Computed values

Q: What does RPBE on r2SCAN geometries give for Pd substituting for Zr in amorphous Ru50Zr50 (average over sites) (remark: not checked against measurements; a learned potential made the glass; only 1 site gave a value; sites were chosen for an easy hop of the host's atom)?
A: The vacancy binding energy, E_b, with a neighbouring Zr vacancy (positive if attractive) is 0.06 eV.